We ran r2SCAN on trigonal TaMo2S6 (space group P3m1, trigonal) and found that its volume per atom is 19.4 Å^3/atom.
When cubic ordered Mg0.5Cd0.5In2Se4 (space group F-43m, cubic) is calculated with r2SCAN, the volume per atom is 26.4 Å^3/atom.
When tetragonal Li2CoBeP2 (space group P-4m2, tetragonal) is calculated with r2SCAN, the volume per atom is 12.7 Å^3/atom.
We ran r2SCAN on orthorhombic LiSr2Pt2 (space group Immm, orthorhombic) and found that its volume per atom is 23.4 Å^3/atom.